Calculated properties

Formula	Symmetry	measured	Theory	Result
silicon diphosphide	P-3m1	-	r²SCAN	ρ 3.30 g/cm3; E_hull (compound itself excluded from the hull) 320 meV per atom; E_coh 3.65 eV atom⁻¹; electronic density of states at the Fermi level N(EF) 0.39 per eV per atom
zirconium triiodide	P6_3/mcm	density 5.18 g/cm³ (hexagonal)	r²SCAN+rVV10	ρ 5.18 g/cm3; E_hull (compound itself excluded from the hull) -52 meV per atom; E_coh 3.69 eV atom⁻¹; electronic density of states at the Fermi level N(EF) 0.35 per eV per atom
ScCl3	R-3	density 2.4 g/cm³ (298 K)	r²SCAN	ρ 2.28 g/cm3; E_hull (compound itself excluded from the hull) -762 meV per atom
Sr2CdWO6	P2_1/c	-	r²SCAN	ρ 6.90 g/cm3; E_hull (compound itself excluded from the hull) -14 meV per atom; E_coh 5.60 eV atom⁻¹
Ca2PN3	Cmc2_1	-	r²SCAN	ρ 3.08 g/cm3; E_coh 4.88 eV atom⁻¹
GeSiO4	I41md	-	r²SCAN	ρ 5.34 g/cm3; E_hull (compound itself excluded from the hull) 97 meV per atom; E_coh 5.64 eV atom⁻¹
CsKO	P4/nmm	-	r²SCAN+rVV10	ρ 4.41 g/cm3; E_hull (compound itself excluded from the hull) 15 meV per atom; E_coh 2.71 eV atom⁻¹
Hg3SbS4Cl	P6_3mc	-	r²SCAN+rVV10	ρ 6.53 g/cm3; E_coh 2.44 eV atom⁻¹
InCr3S6	C2/m	-	r²SCAN+rVV10	ρ 4.10 g/cm3; E_coh 4.16 eV atom⁻¹
CaHgOCl2	C2/m	-	r²SCAN+rVV10	ρ 5.00 g/cm3; E_coh 3.55 eV atom⁻¹
KTa4O8F5	C222_1	-	r²SCAN	ρ 6.20 g/cm3; E_hull (compound itself excluded from the hull) 97 meV per atom; E_coh 6.49 eV atom⁻¹
HoThSbO2	P4/nmm	-	r²SCAN	ρ 9.23 g/cm3
Pd2Hg	I4/mmm	-	r²SCAN	ρ 13.71 g/cm3; E_hull (compound itself excluded from the hull) 29 meV per atom; E_coh 3.06 eV atom⁻¹; electronic density of states at the Fermi level N(EF) 0.35 per eV per atom
K2PbI2F2	I4/mmm	-	optB86b-vdW	ρ 4.51 g/cm3; E_hull (compound itself excluded from the hull) 47 meV per atom
Ti2CP	P6_3/mmc	-	PBEsol	ρ 4.71 g/cm3; electronic density of states at the Fermi level N(EF) 0.66 per eV per atom
Ba2PbThO6	R-3	-	r²SCAN	ρ 7.90 g/cm3; E_hull (compound itself excluded from the hull) 23 meV per atom; E_coh 5.77 eV atom⁻¹